Computed values

Crystal, Space group, Functional, Result, measured
hexagonal Zr₆RuSe₂, P-62m, HSE, C33 195.5 GPa; C44 83.91 GPa; maximum zone-centre phonon frequency ω_max of the modelled cell 238.6 cm-1; Poisson's ratio (Hill) 0.280; polycrystalline longitudinal elastic wave velocity vl 5.388 km/s; aggregate shear-wave velocity VS 2.980 km/s, -
hexagonal IrRh₃Cu₃, P6₃/m, GGA-PBEsol, C33 392.6 GPa; C44 62.62 GPa; Poisson's ratio (Hill) 0.346; polycrystalline longitudinal elastic wave velocity vl 5.268 km/s; aggregate shear-wave velocity VS 2.554 km/s; Debye temperature from elastic constants 365.2 K, -
NbIrCo, P63/mmc, LDA, C33 566.3 GPa; C44 106.2 GPa; Poisson's ratio (Hill) 0.316; polycrystalline longitudinal elastic wave velocity vl 5.862 km/s; aggregate shear-wave velocity VS 3.043 km/s; Debye temperature from elastic constants 426.9 K, -
rhombohedral MgPb₃S₄, R-3m, GGA-PBEsol, C33 99.52 GPa; C44 46.60 GPa; Poisson's ratio (Hill) 0.286; polycrystalline longitudinal elastic wave velocity vl 3.956 km/s; aggregate shear-wave velocity VS 2.165 km/s; Debye temperature from elastic constants 250.5 K, -
Pd7SnP2Te2, I4/mmm, GGA-PBEsol, C33 203.0 GPa; C44 31.40 GPa; Poisson's ratio (Hill) 0.346, -
tetragonal Ta₂TiNb₁₂, I4/m, GGA-PBEsol, C33 267.8 GPa; C44 28.46 GPa; maximum zone-centre phonon frequency ω_max of the modelled cell 197.8 cm-1; mixing enthalpy with respect to I4/m TiNb₄ and I4/m TaNb₄ 1.335 meV atom⁻¹; Poisson's ratio (Hill) 0.399; polycrystalline longitudinal elastic wave velocity vl 4.922 km/s, -
tetragonal Hf₅Fe₄Ga, P4/mmm, GGA-PBEsol, C33 222.9 GPa; C44 64.79 GPa; maximum site-projected spin moment 0.675 μ_B; Poisson's ratio (Hill) 0.331; polycrystalline longitudinal elastic wave velocity vl 4.448 km/s; aggregate shear-wave velocity VS 2.236 km/s, -
hexagonal TaCrAlC, P6₃mc, GGA-PBEsol, C33 328.6 GPa; C44 153.2 GPa; Poisson's ratio (Hill) 0.225; polycrystalline longitudinal elastic wave velocity vl 6.441 km/s; aggregate shear-wave velocity VS 3.838 km/s; Debye temperature from elastic constants 544.4 K, -
tetragonal CaPd₄Sn₂, I4/mcm, GGA-PBEsol, C33 170.5 GPa; C44 42.88 GPa; Poisson's ratio (Hill) 0.404; polycrystalline longitudinal elastic wave velocity vl 4.197 km/s; aggregate shear-wave velocity VS 1.682 km/s; Debye temperature from elastic constants 211.8 K, -
tetragonal LaPd₄Sn₆, I-42m, GGA-PBEsol, C33 123.9 GPa; C44 23.34 GPa; Poisson's ratio (Hill) 0.403; polycrystalline longitudinal elastic wave velocity vl 3.704 km/s; aggregate shear-wave velocity VS 1.492 km/s; Debye temperature from elastic constants 179.1 K, -
tetragonal RhAu₈, I4/mmm, GGA-PBEsol, C33 201.5 GPa; C44 30.86 GPa; Poisson's ratio (Hill) 0.443; polycrystalline longitudinal elastic wave velocity vl 3.381 km/s; aggregate shear-wave velocity VS 1.082 km/s; Debye temperature from elastic constants 143.8 K, -
rhombohedral Cs₂RbAg₃As₂, R-3m, r²SCAN, C33 41.41 GPa; C44 6.96 GPa; mixing enthalpy with respect to R-3m Cs₃Ag₃As₂ and R-3m Rb₃Ag₃As₂ 23.49 meV atom⁻¹; Poisson's ratio (Hill) 0.370; polycrystalline longitudinal elastic wave velocity vl 2.374 km/s; aggregate shear-wave velocity VS 1.077 km/s, -
hexagonal Au₃Ag₃Ga, P6₃/m, GGA-PBEsol, C33 193.6 GPa; C44 21.22 GPa; Poisson's ratio (Hill) 0.412; polycrystalline longitudinal elastic wave velocity vl 3.466 km/s; aggregate shear-wave velocity VS 1.338 km/s; Debye temperature from elastic constants 177.0 K, -
In2CrAlO6, R3, LDA, C33 239.7 GPa; C44 102.2 GPa; maximum site-projected spin moment 2.454 μ_B; magnetocrystalline anisotropy energy E_MCA (positive favors an easy axis) 0.002 meV atom⁻¹; magnetocrystalline anisotropy energy density (positive for an easy axis) 0.036 MJ/m³; M_orb for the most magnetic atomic species -0.035 μ_B, -
tetragonal K₃InBr₄, I4/mmm, GGA-PBEsol, C33 39.24 GPa; C44 4.12 GPa; Poisson's ratio (Hill) 0.304; polycrystalline longitudinal elastic wave velocity vl 2.874 km/s; aggregate shear-wave velocity VS 1.524 km/s; Debye temperature from elastic constants 155.2 K, -
rhombohedral Sc₂AsPO₆, R3m, LDA, C33 88.90 GPa; C44 24.90 GPa; maximum zone-centre phonon frequency ω_max of the modelled cell 831.6 cm-1; Poisson's ratio (Hill) 0.361; polycrystalline longitudinal elastic wave velocity vl 6.251 km/s; aggregate shear-wave velocity VS 2.913 km/s, -
hexagonal ScCu₃Ga₂, P6₃/mmc, GGA-PBEsol, C33 183.6 GPa; C44 51.51 GPa; Poisson's ratio (Hill) 0.304; polycrystalline longitudinal elastic wave velocity vl 5.138 km/s; aggregate shear-wave velocity VS 2.729 km/s; Debye temperature from elastic constants 375.2 K, -
trigonal BaLaAu₂Sn₂, P-3m1, GGA-PBEsol, C33 57.83 GPa; C44 24.04 GPa; Poisson's ratio (Hill) 0.279; polycrystalline longitudinal elastic wave velocity vl 3.229 km/s; aggregate shear-wave velocity VS 1.787 km/s; Debye temperature from elastic constants 196.0 K, -
rhombohedral CuCoS₂, R-3m, GGA-PBEsol, C33 342.7 GPa; C44 14.07 GPa; Poisson's ratio (Hill) 0.359, -
rhombohedral Cd₂HgO₃, R-3m, GGA-PBEsol, C33 251.4 GPa; C44 1.06 GPa; Poisson's ratio (Hill) 0.446, -
AlB2-type TaB₂, P6/mmm, GGA-PBEsol, C33 479.0 GPa; C44 233.9 GPa; Poisson's ratio (Hill) 0.223; polycrystalline longitudinal elastic wave velocity vl 7.009 km/s; aggregate shear-wave velocity VS 4.183 km/s; Debye temperature from elastic constants 661.3 K, Debye temperature 545 K
Pt4AgZn5, P4/mmm, GGA-PBEsol, C33 207.8 GPa; C44 78.01 GPa; Poisson's ratio (Hill) 0.328; polycrystalline longitudinal elastic wave velocity vl 4.324 km/s; aggregate shear-wave velocity VS 2.188 km/s; Debye temperature from elastic constants 301.3 K, -
tetragonal MgAuCu₂, I4/mmm, HSE, C33 127.6 GPa; C44 65.54 GPa; Poisson's ratio (Hill) 0.329, -
tetragonal Sc₂ZrAlSi, P4/mmm, GGA-PBEsol, C33 236.2 GPa; C44 27.63 GPa; Poisson's ratio (Hill) 0.241; polycrystalline longitudinal elastic wave velocity vl 6.443 km/s; aggregate shear-wave velocity VS 3.763 km/s; Debye temperature from elastic constants 434.3 K, -
tetragonal CaZrIr₂Al, I-4m2, GGA-PBEsol, C33 222.9 GPa; C44 27.54 GPa; Poisson's ratio (Hill) 0.377; polycrystalline longitudinal elastic wave velocity vl 4.373 km/s; aggregate shear-wave velocity VS 1.942 km/s; Debye temperature from elastic constants 241.1 K, -
RuPb2, I4/mcm, r²SCAN, C33 150.9 GPa; C44 39.57 GPa; Poisson's ratio (Hill) 0.309; polycrystalline longitudinal elastic wave velocity vl 3.507 km/s; aggregate shear-wave velocity VS 1.845 km/s; Debye temperature from elastic constants 219.9 K, -
tetragonal ScFeSi, I4/mmm, r²SCAN, C33 181.1 GPa; C44 52.75 GPa; Poisson's ratio (Hill) 0.236; polycrystalline longitudinal elastic wave velocity vl 6.828 km/s; aggregate shear-wave velocity VS 4.013 km/s; Debye temperature from elastic constants 531.2 K, -
hexagonal Zr₂Co₃Al, P6₃/mmc, GGA-PBEsol, C33 292.1 GPa; C44 36.59 GPa; Poisson's ratio (Hill) 0.327; polycrystalline longitudinal elastic wave velocity vl 5.922 km/s; aggregate shear-wave velocity VS 3.003 km/s; Debye temperature from elastic constants 416.8 K, -
tetragonal Zr₂AuAl₂, P4/mbm, GGA-PBEsol, C33 187.1 GPa; C44 107.8 GPa; Poisson's ratio (Hill) 0.233; polycrystalline longitudinal elastic wave velocity vl 5.514 km/s; aggregate shear-wave velocity VS 3.253 km/s; Debye temperature from elastic constants 406.3 K, -
tetragonal W₂MoGe₃Si₃, I4mm, GGA-PBEsol, C33 440.4 GPa; C44 181.9 GPa; Poisson's ratio (Hill) 0.176; polycrystalline longitudinal elastic wave velocity vl 6.569 km/s; aggregate shear-wave velocity VS 4.119 km/s; Debye temperature from elastic constants 558.9 K, -
tetragonal Sr₃YZn₄, P4/mmm, GGA-PBEsol, C33 61.40 GPa; C44 26.73 GPa; Poisson's ratio (Hill) 0.226; polycrystalline longitudinal elastic wave velocity vl 3.723 km/s; aggregate shear-wave velocity VS 2.216 km/s; Debye temperature from elastic constants 246.1 K, -
tetragonal YAgS₂, P-42₁m, GGA-PBEsol, C33 95.70 GPa; C44 32.79 GPa; Poisson's ratio (Hill) 0.298; polycrystalline longitudinal elastic wave velocity vl 4.726 km/s; aggregate shear-wave velocity VS 2.535 km/s; Debye temperature from elastic constants 305.8 K, -